Formula & Case & Method & Ni–Br distance (center to ligand) [angstrom] & Br–Ni–Br valence angle [°] \\
\hline
gaseous NiBr2⁻ & doublet, anion of: nickel dibromide & ωB97X-D3(BJ) & 2.292 & 180 \\